* theta-Al2O3 (C2/m), vacancy of O next to interstitial H, charge 0, spin 1/2, on the O site with 3 Al at a mean 1.79 Å, about Cs symmetry, nucleus: H with 3 Al at 1.72 to 1.93 Å, part of the defect, 1.91 Å from the atom with the most spin: DFT-HSE06 (remark: this charge is never the stable one) isotropic ¹H hyperfine coupling a 141 MHz, axial ¹H hyperfine coupling b (A∥ = a + 2b) 18.5 MHz, net spin on the atom (in its Voronoi cell) 0.194 electrons, net s spin on the atom (in its PAW sphere) 0.036 electrons, net p spin on the atom (in its PAW sphere) 0.008 electrons